Relaxed structures from a DFT study of CO adsorbed on Al/Ru-terminated RuAl(110)

They can include metastable forms and reference structures, such as a clean host or a free molecule. Learned potentials proposed many of the starting structures, and made any amorphous part.

A slab (Al32CORu32), relaxed in rev-vdW-DF2 with the first 32 atoms held:
66
Lattice="10.3674 0 0 -3.4558 9.7744 0 0 0 22.5" pbc="T T F"
Ru 0.864 1.222 6
Al 3.456 1.222 6
Ru 6.048 1.222 6
Al 8.639 1.222 6
Al 0 3.665 6
Ru 2.592 3.665 6
Al 5.184 3.665 6
Ru 7.776 3.665 6
Ru -0.864 6.109 6
Al 1.728 6.109 6
Ru 4.32 6.109 6
Al 6.912 6.109 6
Al -1.728 8.553 6
Ru 0.864 8.553 6
Al 3.456 8.553 6
Ru 6.048 8.553 6
Al 0 0 8.116
Ru 2.592 0 8.116
Al 5.184 0 8.116
Ru 7.776 0 8.116
Ru -0.864 2.444 8.116
Al 1.728 2.444 8.116
Ru 4.32 2.444 8.116
Al 6.912 2.444 8.116
Al -1.728 4.887 8.116
Ru 0.864 4.887 8.116
Al 3.456 4.887 8.116
Ru 6.048 4.887 8.116
Ru -2.592 7.331 8.116
Al 0 7.331 8.116
Ru 2.592 7.331 8.116
Al 5.184 7.331 8.116
Ru 0.862 1.224 10.205
Al 3.456 1.222 10.227
Ru 6.051 1.22 10.205
Al 8.64 1.222 10.215
Al 0.005 3.662 10.213
Ru 2.589 3.667 10.205
Al 5.179 3.659 10.19
Ru 7.774 3.668 10.213
Ru -0.867 6.109 10.213
Al 1.728 6.109 10.215
Ru 4.322 6.109 10.212
Al -1.723 8.559 10.19
Ru 0.866 8.55 10.205
Al 3.451 8.556 10.213
Ru 6.049 8.55 10.212
Al 6.912 6.109 10.253
Al 5.153 0.022 12.341
Ru 7.757 0.009 12.304
Al 10.348 0.003 12.337
Ru -0.844 2.434 12.304
Al 1.761 2.421 12.34
Al 6.933 2.441 12.339
Ru 4.352 2.488 12.296
Al -1.684 4.856 12.301
Ru 0.879 4.872 12.304
Al 3.446 4.904 12.337
Al 0.01 7.311 12.339
Ru 2.577 7.345 12.304
Al 5.138 7.363 12.297
Ru -0.895 9.729 12.296
Ru 6.053 4.897 12.403
Ru 7.768 7.322 12.403
C 6.898 6.119 13.781
O 6.887 6.126 14.975

A slab (Al32CORu32), relaxed in rev-vdW-DF2 with the first 32 atoms held:
66
Lattice="10.3674 0 0 -3.4558 9.7744 0 0 0 22.5" pbc="T T F"
Ru 0.864 1.222 6
Al 3.456 1.222 6
Ru 6.048 1.222 6
Al 8.639 1.222 6
Al 0 3.665 6
Ru 2.592 3.665 6
Al 5.184 3.665 6
Ru 7.776 3.665 6
Ru -0.864 6.109 6
Al 1.728 6.109 6
Ru 4.32 6.109 6
Al 6.912 6.109 6
Al -1.728 8.553 6
Ru 0.864 8.553 6
Al 3.456 8.553 6
Ru 6.048 8.553 6
Al 0 0 8.116
Ru 2.592 0 8.116
Al 5.184 0 8.116
Ru 7.776 0 8.116
Ru -0.864 2.444 8.116
Al 1.728 2.444 8.116
Ru 4.32 2.444 8.116
Al 6.912 2.444 8.116
Al -1.728 4.887 8.116
Ru 0.864 4.887 8.116
Al 3.456 4.887 8.116
Ru 6.048 4.887 8.116
Ru -2.592 7.331 8.116
Al 0 7.331 8.116
Ru 2.592 7.331 8.116
Al 5.184 7.331 8.116
Ru 0.87 1.218 10.223
Al 3.464 1.236 10.211
Ru 6.058 1.213 10.212
Al 8.645 1.229 10.218
Al -0.005 3.659 10.218
Ru 2.583 3.674 10.211
Al 5.176 3.651 10.211
Ru 7.769 3.67 10.223
Ru -0.852 6.103 10.211
Al 1.736 6.12 10.209
Ru 4.329 6.102 10.21
Al 6.922 6.122 10.211
Al -1.739 8.541 10.211
Al 3.448 8.541 10.209
Ru 0.855 8.559 10.21
Ru 6.036 8.559 10.212
Al 5.181 0.002 12.34
Al 10.359 0.008 12.348
Ru 4.322 2.443 12.312
Al 6.923 2.439 12.348
Al 1.722 2.451 12.347
Al -1.719 4.883 12.346
Ru 0.885 4.917 12.289
Al 3.459 4.883 12.341
Ru 6.041 4.893 12.282
Ru -2.593 7.332 12.312
Al -0.005 7.333 12.341
Ru 2.591 7.33 12.307
Al 5.186 7.33 12.34
Ru 4.3 9.747 12.289
Ru -0.857 9.77 12.282
Ru -0.861 2.447 12.456
C -0.855 2.458 14.339
O -0.85 2.465 15.501
